First-principles data

DFT (r2SCAN) run on La-Pd-Sn-Bi compound LaPd₂SnBi (P4/nmm, tetragonal) finished: reflectance (450 nm) = 40 %, reflectance (550 nm) = 47 %, reflectance (633 nm) = 50 %, reflectance (650 nm) = 50 %
DFT (r2SCAN) run on Sc-Fe-Ga compound ScFe₆Ga₆ (Immm, orthorhombic) finished: reflectance (450 nm) = 48 %, reflectance (550 nm) = 54 %, reflectance (633 nm) = 56 %, reflectance (650 nm) = 56 %
DFT (r2SCAN) run on Y-Ru-Au compound Y₂RuAu (Fm3̄m, cubic) finished: reflectance (450 nm) = 44 %, reflectance (550 nm) = 49 %, reflectance (633 nm) = 51 %, reflectance (650 nm) = 53 %
DFT (r2SCAN) run on Sc-Cu-Au compound ScCu₂Au₈ (C2/m, monoclinic) finished: reflectance (450 nm) = 56 %, reflectance (550 nm) = 58 %, reflectance (633 nm) = 64 %, reflectance (650 nm) = 65 %
DFT (r2SCAN) run on Sc2MgAg (P4/mmm) finished: reflectance (450 nm) = 48 %, reflectance (550 nm) = 53 %, reflectance (633 nm) = 53 %, reflectance (650 nm) = 53 %
DFT (r2SCAN) run on ScCoGa3 (Pm-3m) finished: reflectance (450 nm) = 52 %, reflectance (550 nm) = 51 %, reflectance (633 nm) = 51 %, reflectance (650 nm) = 51 %
DFT (r2SCAN) run on Y-Sc-Ru compound Y₄ScRu₅ (P4/mmm, tetragonal) finished: reflectance (450 nm) = 35 %, reflectance (550 nm) = 43 %, reflectance (633 nm) = 44 %, reflectance (650 nm) = 44 %
DFT (r2SCAN) run on YTi4Co5 (P4/mmm) finished: reflectance (450 nm) = 54 %, reflectance (550 nm) = 49 %, reflectance (633 nm) = 50 %, reflectance (650 nm) = 50 %
DFT (r2SCAN) run on Y-Pd-Zn-In compound YPdZnIn (F4̄3m, cubic) finished: reflectance (450 nm) = 37 %, reflectance (550 nm) = 59 %, reflectance (633 nm) = 70 %, reflectance (650 nm) = 71 %
DFT (r2SCAN) run on CaAu2Ga5 (Immm) finished: reflectance (450 nm) = 67 %, reflectance (550 nm) = 69 %, reflectance (633 nm) = 69 %, reflectance (650 nm) = 69 %
DFT (r2SCAN) run on Mg2Ni3Si (R-3m) finished: reflectance (450 nm) = 51 %, reflectance (550 nm) = 55 %, reflectance (633 nm) = 64 %, reflectance (650 nm) = 65 %
DFT (r2SCAN) run on Cu-Zn-In compound Cu₆Zn₅In (Cmmm, orthorhombic) finished: reflectance (450 nm) = 54 %, reflectance (550 nm) = 45 %, reflectance (633 nm) = 69 %, reflectance (650 nm) = 80 %
DFT (r2SCAN) run on LaMg6Ag6 (Immm) finished: reflectance (450 nm) = 65 %, reflectance (550 nm) = 71 %, reflectance (633 nm) = 78 %, reflectance (650 nm) = 78 %
DFT (r2SCAN) run on LaThNi2 (P21/m) finished: reflectance (450 nm) = 55 %, reflectance (550 nm) = 57 %, reflectance (633 nm) = 57 %, reflectance (650 nm) = 58 %
DFT (r2SCAN) run on Sc-Mg-Au compound Sc₂MgAu₂ (P4/mbm, tetragonal) finished: reflectance (450 nm) = 55 %, reflectance (550 nm) = 59 %, reflectance (633 nm) = 58 %, reflectance (650 nm) = 59 %
DFT (r2SCAN) run on Mg-Pt-Zn compound Mg₂PtZn₆ (P3̄m1, trigonal) finished: reflectance (450 nm) = 69 %, reflectance (550 nm) = 70 %, reflectance (633 nm) = 75 %, reflectance (650 nm) = 76 %
DFT (r2SCAN) run on hafnium titanium germanide HfTiGe (P6̄2m, hexagonal) finished: reflectance (450 nm) = 38 %, reflectance (550 nm) = 52 %, reflectance (633 nm) = 55 %, reflectance (650 nm) = 55 %
DFT (r2SCAN) run on Zr₂GeAs₃ (P4̄m2, tetragonal) finished: reflectance (450 nm) = 51 %, reflectance (550 nm) = 49 %, reflectance (633 nm) = 46 %, reflectance (650 nm) = 47 %
DFT (r2SCAN) run on zirconium gallium germanide Zr₄GaGe₃ (Pm, monoclinic) finished: reflectance (450 nm) = 45 %, reflectance (550 nm) = 46 %, reflectance (633 nm) = 49 %, reflectance (650 nm) = 50 %
DFT (r2SCAN) run on strontium rhodium antimonide SrRhSb (Pnma, orthorhombic) finished: reflectance (450 nm) = 32 %, reflectance (550 nm) = 31 %, reflectance (633 nm) = 38 %, reflectance (650 nm) = 41 %
DFT (r2SCAN) run on Sc-Mg-Ir compound Sc₄MgIr₃ (R3̄m, rhombohedral) finished: reflectance (450 nm) = 35 %, reflectance (550 nm) = 52 %, reflectance (633 nm) = 61 %, reflectance (650 nm) = 62 %
DFT (r2SCAN) run on Nb-Zn-Al compound Nb₂Zn₂Al (Cmmm, orthorhombic) finished: reflectance (450 nm) = 53 %, reflectance (550 nm) = 54 %, reflectance (633 nm) = 55 %, reflectance (650 nm) = 55 %
DFT (r2SCAN) run on platinum indium silicide Pt₂InSi₂ (C2/m, monoclinic) finished: reflectance (450 nm) = 49 %, reflectance (550 nm) = 52 %, reflectance (633 nm) = 48 %, reflectance (650 nm) = 48 %
DFT (r2SCAN) run on cobalt tin arsenide CoSnAs (P2₁/c, monoclinic) finished: reflectance (450 nm) = 56 %, reflectance (550 nm) = 54 %, reflectance (633 nm) = 56 %, reflectance (650 nm) = 56 %
DFT (r2SCAN) run on Ba3BiSb2O9 (P-3m1) finished: reflectance (450 nm) = 29 %, reflectance (550 nm) = 14 %, reflectance (633 nm) = 12 %, reflectance (650 nm) = 13 %
DFT (r2SCAN) run on La2Rh3PdGe4 (P-4m2) finished: reflectance (450 nm) = 42 %, reflectance (550 nm) = 42 %, reflectance (633 nm) = 50 %, reflectance (650 nm) = 53 %
DFT (r2SCAN) run on Ag-Au compound AgAu₃ (I4/mmm, tetragonal) finished: reflectance (450 nm) = 41 %, reflectance (550 nm) = 75 %, reflectance (633 nm) = 93 %, reflectance (650 nm) = 93 %
DFT (r2SCAN) run on Pd-Bi compound Pd₂Bi (Cmc2₁, orthorhombic) finished: reflectance (450 nm) = 53 %, reflectance (550 nm) = 58 %, reflectance (633 nm) = 61 %, reflectance (650 nm) = 61 %
DFT (r2SCAN) run on Sc-Zn-Sn compound Sc₂Zn₂Sn (P4/mbm, tetragonal) finished: reflectance (450 nm) = 49 %, reflectance (550 nm) = 50 %, reflectance (633 nm) = 53 %, reflectance (650 nm) = 54 %
r²SCAN+rVV10 run on barium silver selenide Ba₂AgSe₃ (Cmcm, orthorhombic) finished: reflectance (450 nm) = 18 %, reflectance (550 nm) = 12 %, reflectance (633 nm) = 8 %, reflectance (650 nm) = 8 %
DFT (r2SCAN) run on SrGa2Sn4 (Cmmm) finished: reflectance (450 nm) = 69 %, reflectance (550 nm) = 70 %, reflectance (633 nm) = 71 %, reflectance (650 nm) = 71 %
DFT (r2SCAN) run on europium nickel hydride Eu₂NiH₆ (I4/mmm, tetragonal) finished: reflectance (450 nm) = 18 %, reflectance (550 nm) = 15 %, reflectance (633 nm) = 12 %, reflectance (650 nm) = 13 %